r²SCAN predicts that Ni$_6$CoFe$_2$Mn in P2$_1$/m has a D$_{calc}$ of 8.630 g/cc, a mean nearest-neighbor separation of 2.462 Å, a unit cell dimension a of 7.899 Å, a b of 3.559 Å, a length of lattice vector c of 7.908 Å and a conventional-cell β of 90.24 degrees.
HSE06+D3(BJ) predicts that a neutral S vacancy (site 3 of 3) in TiSn3S6Se2 in P-3m1 (36-atom cell, from the pure elements) (remark: doubtful: it includes the strain energy of another functional's geometry) has an energy of formation of 1.85 eV.
r²SCAN gives Ga$_4$Ca(100) in I4/mmm (13.0 Å film) a workfunction of 3.94 eV.
BEEF-vdW predicts that Ti$_2$Sr$_2$O$_5$ in P4/mmm has a DOS within ~0.4 eV of E$_F$ of 0.355 states/eV per atom.
SevenNet-0 (machine-learned potential) gives Ni$_3$Ru$_5$ in P$\bar{6}$m2 an enthalpy of formation of 0.13 eV/atom.
HSE06 gives Mo3Pt5 in Cmmm a volume of 15.0 Å³ per atom.
PBEsol predicts that Au$_4$Y$_4$Si$_3$Ge in Cm has a polycrystalline transverse sound velocity of 2.311 km/s and a θ$_D$ from elastic constants of 283.6 K.
PBEsol gives Ag2CdSiSTe3 in P1 an enthalpy of formation of -0.18 eV/atom.
SCAN+rVV10 gives AuSnSbTe3 in P21/m a computed largest energy gap near the Fermi level of 0.350 eV and a computed HOMO-LUMO gap of 0.350 eV.
PBEsol predicts that Ca3ZnAl3Sn2 in P31m has a DOS within ~0.4 eV of E$_F$ of 0.355 states/eV per atom.
r²SCAN predicts that Ti4MnTe4 in I4/m has a computed band gap of 0.00 eV.
PBEsol gives the (11-20) surface of TaNb2VN4 in P-6m2 (5.8 Å film) a surface energy γ of 3.14 J/m^2.